First-principles data

amorphous 4:2:3 indium-gallium-zinc oxide, nearest metal to an H on metal at an O vacancy holding two H (charge +2); LAK ΔSCF on r2SCAN geometries (remark: not checked against measurements; a learned potential made the glass; without the cell's charged background, about 0.2 eV higher per unit of positive charge); core-level In 3d binding-energy shift (relative to its element's mean in the defect-free film, mean over 4 sites where that is In) 0.14 eV; core-level In 3d binding-energy shift (relative to its element's mean in the defect-free film, lowest of 4 sites where that is In) -0.16 eV; core-level In 3d binding-energy shift (relative to its element's mean in the defect-free film, highest of 4 sites where that is In) 0.41 eV
amorphous InZnO_x (In/Zn = 2/1), In atom (with a share of the trapped electrons; neighbours O at 2.14, 2.14, 2.16 and 2.16 Å; nearest metal In at 2.80 Å; 3.5 Å from the defect) at interstitial H (charge -1; as a hydroxyl; nearest metals In at 2.5 Å, In at 2.8 Å, In at 2.8 Å, In at 3.1 Å and In at 3.4 Å); r2SCAN ΔSCF (remark: not checked against measurements; a learned potential made the glass; metals trap two of the electrons, and in HSE06 such forms are almost never as stable as charge +1; includes a lasting rearrangement of the glass; without the cell's charged background, about 0.2 eV higher per unit of positive charge); core-level In 3d binding-energy shift (relative to its element's mean in the defect-free film) -0.48 eV
bixbyite In2O3 (space group Ia-3), C on O's site next to a vacancy of O, charge 0, atom: In with 4 O at 2.09 to 2.31 Å and 1 C at 2.12 Å, 2.1 Å from the defect; r2SCAN ΔSCF (remark: such values missed their lab check, which had only other elements); core-level In 3d binding-energy shift (relative to the same site in the perfect crystal) -0.38 eV; core-level In 3d binding-energy shift (relative to the mean over In's sites in the perfect crystal) -0.37 eV; initial-state part of the In 3d shift (relative to the same site in the perfect crystal) 0.01 eV; final-state (screening) part of the In 3d shift (relative to the same site in the perfect crystal) -0.39 eV
amorphous InGaO_x (In/Ga = 1/1), In atom (with a share of the trapped electrons; neighbours O at 2.11, 2.15 and 2.20 Å; nearest metal Ga at 2.62 Å; 1.71 Å from the defect) at an O vacancy (charge 0; the missing O was bonded to 2 In and 1 Ga; nearest metals Ga at 1.5 Å, In at 1.7 Å, In at 2.7 Å, Ga at 3.1 Å and Ga at 3.2 Å); LAK ΔSCF on r2SCAN geometries (remark: not checked against measurements; a learned potential made the glass); core-level In 3d binding-energy shift (relative to its element's mean in the defect-free film) -0.01 eV
melt-quenched amorphous InGaZnO₄ (quench rate 3 K/ps), In atom (neighbours O at 2.08, 2.09, 2.15, 2.17, 2.18 and 2.41 Å; nearest metal Zn at 2.99 Å), defect-free, quenched sample 7; LAK ΔSCF on r2SCAN geometries (remark: not checked against measurements; a learned potential made the glass); core-level In 3d binding-energy shift (relative to its element's mean in the defect-free film) -0.37 eV
amorphous In-Ga-Zn oxide (In:Ga:Zn = 5:1:6), In atom (with a share of the trapped electrons; neighbours O at 2.18, 2.22, 2.24 and 2.34 Å; nearest metal Zn at 2.73 Å; 2.71 Å from the defect) at interstitial H (charge -1; as a hydroxyl; nearest metals Zn at 2.3 Å, Zn at 2.4 Å, In at 2.7 Å, In at 2.7 Å and In at 3.1 Å); HSE06 ΔSCF on r2SCAN geometries (remark: not checked against measurements; a learned potential made the glass; metals trap two of the electrons, and in HSE06 such forms are almost never as stable as charge +1; includes a lasting rearrangement of the glass; without the cell's charged background, about 0.2 eV higher per unit of positive charge); core-level In 3d binding-energy shift (relative to its element's mean in the defect-free film) -0.20 eV
amorphous 5:1:3 indium-gallium-zinc oxide, In atom (with a share of the trapped electrons; neighbours O at 2.15, 2.16, 2.35 and 2.35 Å; nearest metal Zn at 2.96 Å; 1.63 Å from the defect) at an O vacancy holding one H (charge -1; as H on metal; the missing O was bonded to 1 Ga and 2 Zn; nearest metals In at 1.6 Å, In at 1.8 Å, Zn at 1.9 Å, Zn at 3.5 Å and In at 3.6 Å); HSE06 ΔSCF on r2SCAN geometries (remark: not checked against measurements; a learned potential made the glass; it may ionize in a larger cell; metals trap two of the electrons, and in HSE06 such forms are almost never as stable as charge +1; without the cell's charged background, about 0.2 eV higher per unit of positive charge); core-level In 3d binding-energy shift (relative to its element's mean in the defect-free film) -0.46 eV
amorphous InGaO_x (In/Ga = 3/1), In atom (neighbours O at 2.17, 2.19, 2.22, 2.23, 2.23, 2.41 and 2.44 Å; nearest metal In at 3.26 Å; 2.81 Å from the defect) at interstitial H (charge +1; as a hydroxyl; nearest metals In at 2.7 Å, In at 2.8 Å, In at 2.8 Å, Ga at 3.0 Å and In at 3.2 Å); LAK ΔSCF on r2SCAN geometries (remark: not checked against measurements; a learned potential made the glass; includes a lasting rearrangement of the glass; without the cell's charged background, about 0.2 eV higher per unit of positive charge); core-level In 3d binding-energy shift (relative to its element's mean in the defect-free film) -0.03 eV
amorphous 2:3:1 indium-gallium-zinc oxide, In atom (with a share of the trapped electrons; neighbours O at 2.12, 2.14, 2.17 and 2.22 Å; nearest metal Ga at 2.75 Å; 3.86 Å from the defect) at interstitial H (charge -1; as a hydroxyl; nearest metals Ga at 2.5 Å, Ga at 2.7 Å, In at 2.8 Å, In at 3.0 Å and Ga at 3.2 Å); r2SCAN ΔSCF (remark: not checked against measurements; a learned potential made the glass; it may ionize in a larger cell; metals trap two of the electrons, and in HSE06 such forms are almost never as stable as charge +1; without the cell's charged background, about 0.2 eV higher per unit of positive charge); core-level In 3d binding-energy shift (relative to its element's mean in the defect-free film) -0.37 eV
amorphous 1:2:1 indium-gallium-zinc oxide, In atom (neighbours O at 2.08, 2.08, 2.14, 2.19 and 2.20 Å; nearest metal Ga at 3.23 Å), defect-free, quenched sample 3; r2SCAN ΔSCF (remark: not checked against measurements; a learned potential made the glass); core-level In 3d binding-energy shift (relative to its element's mean in the defect-free film) 0.36 eV
amorphous In-Zn oxide (In:Zn = 1:1), In atom (with a share of the trapped electrons; neighbours O at 2.21, 2.22, 2.24, 2.40 and 2.46 Å; nearest metal Zn at 3.02 Å; 2.93 Å from the defect) at interstitial H (charge -1; as a hydroxyl; nearest metals In at 2.6 Å, Zn at 2.6 Å, In at 2.6 Å, Zn at 2.7 Å and In at 2.9 Å); LAK ΔSCF on r2SCAN geometries (remark: not checked against measurements; a learned potential made the glass; it may ionize in a larger cell; metals trap two of the electrons, and in HSE06 such forms are almost never as stable as charge +1; without the cell's charged background, about 0.2 eV higher per unit of positive charge); core-level In 3d binding-energy shift (relative to its element's mean in the defect-free film) -0.23 eV
amorphous In-Ga-Zn oxide (In:Ga:Zn = 1:3:6), In atom (with a share of the trapped electrons; neighbours O at 2.06, 2.11 and 2.41 Å; nearest metal Zn at 2.57 Å; 2.63 Å from the defect) at interstitial H (charge -1; as a hydroxyl; nearest metals Zn at 2.4 Å, Zn at 2.4 Å, In at 2.6 Å, Zn at 2.7 Å and Zn at 2.7 Å); HSE06 ΔSCF on r2SCAN geometries (remark: not checked against measurements; a learned potential made the glass; metals trap two of the electrons, and in HSE06 such forms are almost never as stable as charge +1; without the cell's charged background, about 0.2 eV higher per unit of positive charge); core-level In 3d binding-energy shift (relative to its element's mean in the defect-free film) -0.39 eV
amorphous 2:1:1 indium-gallium-zinc oxide, In atom (neighbours O at 2.08, 2.12, 2.14, 2.18, 2.38 and 2.49 Å; nearest metal Ga at 3.06 Å; 2.59 Å from the defect) at interstitial H (charge +1; as a hydroxyl; nearest metals Zn at 2.6 Å, In at 2.6 Å, In at 2.6 Å, Zn at 3.0 Å and Ga at 3.0 Å); HSE06 ΔSCF on r2SCAN geometries (remark: not checked against measurements; a learned potential made the glass; without the cell's charged background, about 0.2 eV higher per unit of positive charge); core-level In 3d binding-energy shift (relative to its element's mean in the defect-free film) -0.02 eV
amorphous In-Ga oxide (In:Ga = 1:5), In atom (with a share of the trapped electrons; neighbours O at 2.15, 2.21, 2.21 and 2.56 Å; nearest metal Ga at 2.59 Å; 3.85 Å from the defect) at an O vacancy holding one H (charge -1; as H on metal; the missing O was bonded to 3 Ga; nearest metals Ga at 1.8 Å, Ga at 1.9 Å, Ga at 2.2 Å, Ga at 3.3 Å and Ga at 3.9 Å); HSE06 ΔSCF on r2SCAN geometries (remark: not checked against measurements; a learned potential made the glass; metals trap two of the electrons, and in HSE06 such forms are almost never as stable as charge +1; without the cell's charged background, about 0.2 eV higher per unit of positive charge); core-level In 3d binding-energy shift (relative to its element's mean in the defect-free film) -0.50 eV
all-amorphous Al₂O₃-on-InGaZnO₄ stack, In atom (bonded to 5 O at 2.12 to 2.35 Å and 1 N at 2.26 Å; bonded to the added N; 1.0 Å into the amorphous InGaZnO4 from the interface) at an O vacancy with added NH (charge +2; 1.4 Å into the amorphous InGaZnO4 from the interface) in a stack; r2SCAN ΔSCF on HSE06 geometries (remark: atoms' shifts narrowly missed their lab check; one small model of the interface; includes a wider rearrangement of the stack; the passivant doesn't stay bonded at the defect); core-level In 3d binding-energy shift (relative to the mean line inside the amorphous InGaZnO4 without the defect) 0.15 eV
amorphous 3:1:2 indium-gallium-zinc oxide, In atom (neighbours O at 2.06, 2.16, 2.16, 2.18 and 2.28 Å; nearest metal Ga at 3.16 Å; 2.3 Å from the defect) at an O vacancy (charge +2; the missing O was bonded to 2 In, 1 Ga and 1 Zn; nearest metals In at 2.1 Å, In at 2.3 Å, Ga at 2.4 Å, Zn at 2.9 Å and Ga at 3.3 Å); LAK ΔSCF on r2SCAN geometries (remark: not checked against measurements; a learned potential made the glass; includes a lasting rearrangement of the glass; without the cell's charged background, about 0.2 eV higher per unit of positive charge); core-level In 3d binding-energy shift (relative to its element's mean in the defect-free film) 0.33 eV
amorphous 1:1:4 indium-gallium-zinc oxide, In atom (neighbours O at 2.04, 2.08, 2.09, 2.21 and 2.35 Å; nearest metal In at 3.12 Å; 2.43 Å from the defect) at an O vacancy (charge +2; the missing O was bonded to 2 In and 2 Zn; nearest metals Zn at 2.4 Å, In at 2.4 Å, In at 2.4 Å, Zn at 2.9 Å and Zn at 3.4 Å); LAK ΔSCF on r2SCAN geometries (remark: not checked against measurements; a learned potential made the glass; without the cell's charged background, about 0.2 eV higher per unit of positive charge); core-level In 3d binding-energy shift (relative to its element's mean in the defect-free film) 0.23 eV
amorphous 2:1:2 indium-gallium-zinc oxide, In atom (with a share of the trapped electrons; neighbours O at 2.04, 2.18 and 2.19 Å; nearest metal Zn at 2.56 Å; 1.87 Å from the defect) at an O vacancy (charge 0; the missing O was bonded to 2 In and 2 Zn; nearest metals Zn at 1.8 Å, In at 1.9 Å, Zn at 2.2 Å, In at 2.5 Å and In at 2.9 Å); r2SCAN ΔSCF (remark: not checked against measurements; a learned potential made the glass; it may ionize in a larger cell); core-level In 3d binding-energy shift (relative to its element's mean in the defect-free film) -0.70 eV
Al₂O₃ on In₀.₅Ga₀.₅As(001) with As termination, In atom (bonded to 3 As at 2.55 to 2.56 Å; 4.2 Å from the defect's centre; 5.7 Å into the In0.5Ga0.5As from the interface) at O on As's site with added H (charge +2; 3.0 Å into the In0.5Ga0.5As from the interface) in a stack; r2SCAN ΔSCF on HSE06 geometries (remark: atoms' shifts narrowly missed their lab check; one small model of the interface; the alloy is an ordered stand-in); core-level In 3d binding-energy shift (relative to the same atom without the defect) 0.79 eV
amorphous 1:1:2 indium-gallium-zinc oxide, In atom (neighbours O at 2.05, 2.07, 2.17, 2.27 and 2.42 Å; nearest metal Zn at 3.10 Å; 3.54 Å from the defect) at an O vacancy (charge +2; the missing O was bonded to 1 In, 1 Ga and 2 Zn; nearest metals Zn at 1.8 Å, In at 2.3 Å, Zn at 2.5 Å, Zn at 3.0 Å and Ga at 3.1 Å); HSE06 ΔSCF on r2SCAN geometries (remark: not checked against measurements; a learned potential made the glass; includes a lasting rearrangement of the glass; without the cell's charged background, about 0.2 eV higher per unit of positive charge); core-level In 3d binding-energy shift (relative to its element's mean in the defect-free film) 0.25 eV
amorphous 3:2:1 indium-gallium-zinc oxide, In atom (with a share of the trapped electrons; neighbours O at 2.13, 2.16, 2.16, 2.29 and 2.30 Å; nearest metal Zn at 2.89 Å; 2.92 Å from the defect) at an O vacancy holding one H (charge -1; as H on metal; the missing O was bonded to 2 In and 2 Ga; nearest metals In at 2.0 Å, In at 2.3 Å, Ga at 2.3 Å, Ga at 2.3 Å and In at 2.9 Å); LAK ΔSCF on r2SCAN geometries (remark: not checked against measurements; a learned potential made the glass; it may ionize in a larger cell; metals trap two of the electrons, and in HSE06 such forms are almost never as stable as charge +1; without the cell's charged background, about 0.2 eV higher per unit of positive charge); core-level In 3d binding-energy shift (relative to its element's mean in the defect-free film) -0.79 eV
amorphous 10:1:1 indium-gallium-zinc oxide, In atom (with a share of the trapped electrons; neighbours O at 2.10, 2.11, 2.16 and 2.29 Å; nearest metal In at 3.20 Å; 2.28 Å from the defect) at an O vacancy (charge 0; the missing O was bonded to 3 In; nearest metals In at 1.8 Å, In at 2.3 Å, In at 2.3 Å, In at 3.1 Å and In at 3.6 Å); r2SCAN ΔSCF (remark: not checked against measurements; a learned potential made the glass; it may ionize in a larger cell); core-level In 3d binding-energy shift (relative to its element's mean in the defect-free film) -0.25 eV
zinc-blende InP (space group F-43m), interstitial H, charge -1, atom: In with 1 H at 2.06 Å and 4 P at 2.56 to 2.74 Å, 2.1 Å from the defect; PBEsol ΔSCF on r2SCAN geometries (remark: such values missed their lab check, which had only other elements; one k-point can split like atoms by about 0.3 eV); core-level In 3d binding-energy shift (relative to the perfect crystal) -0.57 eV
amorphous 1:4:1 indium-gallium-zinc oxide, In atom (with a share of the trapped electrons; neighbours O at 2.18, 2.19, 2.23 and 2.34 Å; nearest metal Ga at 2.60 Å; 2.74 Å from the defect) at interstitial H (charge -1; as a hydroxyl; nearest metals Ga at 2.4 Å, Ga at 2.4 Å, Ga at 2.5 Å, In at 2.7 Å and In at 2.9 Å); LAK ΔSCF on r2SCAN geometries (remark: not checked against measurements; a learned potential made the glass; metals trap two of the electrons, and in HSE06 such forms are almost never as stable as charge +1; includes a lasting rearrangement of the glass; without the cell's charged background, about 0.2 eV higher per unit of positive charge); core-level In 3d binding-energy shift (relative to its element's mean in the defect-free film) -0.02 eV
amorphous InZnO_x (In/Zn = 1/2), In atom (with a share of the trapped electrons; neighbours O at 2.10, 2.15, 2.25 and 2.30 Å; nearest metal In at 2.84 Å; 1.83 Å from the defect) at an O vacancy (charge 0; the missing O was bonded to 4 In; nearest metals In at 1.7 Å, In at 1.8 Å, In at 2.5 Å, Zn at 2.9 Å and In at 2.9 Å); LAK ΔSCF on r2SCAN geometries (remark: not checked against measurements; a learned potential made the glass; includes a lasting rearrangement of the glass); core-level In 3d binding-energy shift (relative to its element's mean in the defect-free film) 0.20 eV
amorphous 2:2:1 indium-gallium-zinc oxide, In atom (neighbours O at 2.09, 2.12, 2.13, 2.15, 2.24 and 2.32 Å; nearest metal Ga at 2.96 Å), defect-free, quenched sample 5; r2SCAN ΔSCF (remark: not checked against measurements; a learned potential made the glass); core-level In 3d binding-energy shift (relative to its element's mean in the defect-free film) -0.46 eV
amorphous 2:1:3 indium-gallium-zinc oxide, In atom (neighbours O at 2.10, 2.14, 2.17, 2.21, 2.29 and 2.51 Å; nearest metal Zn at 2.90 Å; 2.34 Å from the defect) at interstitial H (charge +1; as a hydroxyl; nearest metals Zn at 2.3 Å, In at 2.3 Å, Zn at 2.4 Å, Ga at 2.7 Å and Zn at 3.0 Å); r2SCAN ΔSCF (remark: not checked against measurements; a learned potential made the glass; without the cell's charged background, about 0.2 eV higher per unit of positive charge); core-level In 3d binding-energy shift (relative to its element's mean in the defect-free film) 0.38 eV
amorphous In-Ga-Zn oxide (In:Ga:Zn = 4:1:1), In atom (neighbours O at 2.08, 2.13, 2.13, 2.15 and 2.35 Å; nearest metal In at 3.19 Å; 2.75 Å from the defect) at an O vacancy (charge +2; the missing O was bonded to 2 In and 2 Zn; nearest metals In at 2.0 Å, Zn at 2.4 Å, In at 2.7 Å, Zn at 2.8 Å and In at 3.4 Å); r2SCAN ΔSCF (remark: not checked against measurements; a learned potential made the glass; includes a lasting rearrangement of the glass; without the cell's charged background, about 0.2 eV higher per unit of positive charge); core-level In 3d binding-energy shift (relative to its element's mean in the defect-free film) 0.54 eV